Computed values

* aqueous species Sn(C2H8N2)(OH)⁺, distorted trigonal pyramidal, singlet, ligand bound by 2 amine N; ligand, in any protonation state: ethylenediamine: ωB97M-V/SMD//B3LYP-D4 with no outer waters q_IAO(Sn) 1.07 e, intrinsic atomic orbital charge on the ethylenediamine ligand 0.53 e, q_IAO(OH ligand) -0.60 e, q_IAO(most positive H) 0.384 e